DFT results

amorphous InGaZnO4, O atom (bonded to 1 In and 1 Ga at 1.79 to 2.02 Å), defect-free, quenched sample 8 by HSE06 on r2SCAN geometries (remark: such values missed their lab check; a learned potential made the glass) → quadrupole coupling C_Q of ¹⁷O -6.38 MHz